DFT results

O adsorbed on monolayer Re on Pt(111) under +3% strain by the mean of r2SCAN and BEEF-vdW → adsorption energy of oxygen at a coverage of 1/4 ML -3.83 eV, adsorption energy E<sub>ads</sub> of the O added between 1/4 and 1/2 ML -3.56 eV, differential O adsorption energy from 1/2 to 1 ML -3.13 eV, change in work function at a coverage of 1/4 monolayer -0.19 eV, wavenumber of the perpendicular mode of adsorbed O at 1/4 ML 457 cm-1, layer inversion energy for the two outermost layers under adsorbed oxygen 0.50 eV atom⁻¹
oxygen on Pt(111) at -0.5% strain by HSE06 (our DFT code, free layers: 2, k points: 12, layers: 4, spin orbit: False) → adsorption energy of oxygen at a coverage of 1/4 ML -1.13 eV, adsorption energy E<sub>ads</sub> of the O added between 1/4 and 1/2 ML -0.487 eV, differential O adsorption energy from 1/2 to 1 ML 1.11 eV, change in work function at a coverage of 1/4 monolayer 0.17 eV
O/Ru(0001) (ε = -4%) by PET-MAD (a learned potential) → adsorption energy of oxygen at a coverage of 1/4 ML -3.34 eV, adsorption energy E<sub>ads</sub> of the O added between 1/4 and 1/2 ML -3.20 eV, differential O adsorption energy from 1/2 to 1 ML -2.04 eV, wavenumber of the perpendicular mode of adsorbed O at 1/4 ML 540 cm-1
O/Ni(111) (ε = -4.5%) by r2SCAN (VASP, four layers) → adsorption energy of oxygen at a coverage of 1/4 ML -2.33 eV, adsorption energy E<sub>ads</sub> of the O added between 1/4 and 1/2 ML -1.01 eV, differential O adsorption energy from 1/2 to 1 ML 0.839 eV, change in work function at a coverage of 1/4 monolayer 1.01 eV
oxygen adlayer on a Re(0001) slab at +7% strain with the second metal layer replaced by Cu by PET-MAD (a learned potential) → adsorption energy of oxygen at a coverage of 1/4 ML -6.23 eV, adsorption energy E<sub>ads</sub> of the O added between 1/4 and 1/2 ML -4.98 eV, differential O adsorption energy from 1/2 to 1 ML -3.81 eV, wavenumber of the perpendicular mode of adsorbed O at 1/4 ML 381 cm-1
oxygen adlayer on an Os(0001) slab at -1.3% strain with the second metal layer replaced by Ru by r2SCAN (VASP, four layers) → adsorption energy of oxygen at a coverage of 1/4 ML -2.64 eV, adsorption energy E<sub>ads</sub> of the O added between 1/4 and 1/2 ML -2.19 eV, differential O adsorption energy from 1/2 to 1 ML -1.49 eV, change in work function at a coverage of 1/4 monolayer -0.02 eV
oxygen on Pd(111) at -2% strain by BEEF-vdW (VASP, free layers: 2, k points: 12, layers: 4) → adsorption energy of oxygen at a coverage of 1/4 ML -1.10 eV, change in work function at a coverage of 1/4 monolayer 0.60 eV
oxygen on Cu(111) at +8% strain by BEEF-vdW (VASP) → adsorption energy of oxygen at a coverage of 1/4 ML -1.57 eV, adsorption energy E<sub>ads</sub> of the O added between 1/4 and 1/2 ML -0.642 eV, differential O adsorption energy from 1/2 to 1 ML 0.686 eV, change in work function at a coverage of 1/4 monolayer 0.77 eV, wavenumber of the perpendicular mode of adsorbed O at 1/4 ML 362 cm-1
oxygen on Cr(110) by the mean of r2SCAN and BEEF-vdW → adsorption energy of oxygen at a coverage of 1/4 ML -4.53 eV, adsorption energy E<sub>ads</sub> of the O added between 1/4 and 1/2 ML -3.77 eV, differential O adsorption energy from 1/2 to 1 ML -2.82 eV, change in work function at a coverage of 1/4 monolayer 0.059 eV, wavenumber of the perpendicular mode of adsorbed O at 1/4 ML 527 cm-1, layer inversion energy for the two outermost layers under adsorbed oxygen 0.00 eV atom⁻¹
oxygen on a monolayer of Al on Rh on Al(111) at +2% strain by the mean of r2SCAN and BEEF-vdW → adsorption energy of oxygen at a coverage of 1/4 ML -4.38 eV, adsorption energy E<sub>ads</sub> of the O added between 1/4 and 1/2 ML -4.58 eV, differential O adsorption energy from 1/2 to 1 ML -5.30 eV, change in work function at a coverage of 1/4 monolayer 0.31 eV, wavenumber of the perpendicular mode of adsorbed O at 1/4 ML 439 cm-1, layer inversion energy for the two outermost layers under adsorbed oxygen 2.3 eV atom⁻¹
oxygen on Nb(110) at +5% strain by PET-MAD (a learned potential) → adsorption energy of oxygen at a coverage of 1/4 ML -6.04 eV, adsorption energy E<sub>ads</sub> of the O added between 1/4 and 1/2 ML -5.86 eV, differential O adsorption energy from 1/2 to 1 ML -5.30 eV, wavenumber of the perpendicular mode of adsorbed O at 1/4 ML 463 cm-1
oxygen on a monolayer of Mg on Ir on Pt(111) at +8.2% strain by PET-MAD (a learned potential) → adsorption energy of oxygen at a coverage of 1/4 ML -5.27 eV, adsorption energy E<sub>ads</sub> of the O added between 1/4 and 1/2 ML -4.92 eV, differential O adsorption energy from 1/2 to 1 ML -3.84 eV, wavenumber of the perpendicular mode of adsorbed O at 1/4 ML 391 cm-1
oxygen adlayer on a W(110) slab at +4% strain with the second metal layer replaced by Ir by PET-MAD (a learned potential) → adsorption energy of oxygen at a coverage of 1/4 ML -5.58 eV, adsorption energy E<sub>ads</sub> of the O added between 1/4 and 1/2 ML -5.59 eV, differential O adsorption energy from 1/2 to 1 ML -4.21 eV, wavenumber of the perpendicular mode of adsorbed O at 1/4 ML 404 cm-1
oxygen on the (110) face of molybdenum by BEEF-vdW (Quantum ESPRESSO) → adsorption energy of oxygen at a coverage of 1/4 ML -4.04 eV, adsorption energy E<sub>ads</sub> of the O added between 1/4 and 1/2 ML -3.84 eV, change in work function at a coverage of 1/4 monolayer 0.18 eV, wavenumber of the perpendicular mode of adsorbed O at 1/4 ML 477 cm-1
+0.6%-strained Ti/Ir/Pt(111) surface (one Ti layer) with adsorbed oxygen by HSE06 (our DFT code, layers: 4) → adsorption energy of oxygen at a coverage of 1/4 ML -7.08 eV, change in work function at a coverage of 1/4 monolayer 0.30 eV
O/Tc(0001) (ε = +9%) by the mean of r2SCAN and BEEF-vdW → adsorption energy of oxygen at a coverage of 1/4 ML -4.11 eV, adsorption energy E<sub>ads</sub> of the O added between 1/4 and 1/2 ML -3.69 eV, differential O adsorption energy from 1/2 to 1 ML -2.97 eV, wavenumber of the perpendicular mode of adsorbed O at 1/4 ML 414 cm-1, layer inversion energy for the two outermost layers under adsorbed oxygen 0.00 eV atom⁻¹